First-principles data

1. α-cristobalite SiO2(101) surface with 4.9 single silanol groups per nm², band of the Ga-O stretch of OH bonded to Ga (one mode per cell) at the reacting site after the step Ga-O-H* + HfCl4 → Ga-O-HfCl3* + HCl (earlier: GaMe3 binds at O-H and loses Me as CH4, then H2O replaces the grafted group's Me with OH, releasing CH4 (twice)), simulation cell of 1.6 nm²: rev-vdW-DF2 (remark: such values missed their lab check in r2SCAN+rVV10; the product may have lower forms; less sure, as it couples to atoms that were held) harmonic vibrational wavenumber ν̃ 643 1/cm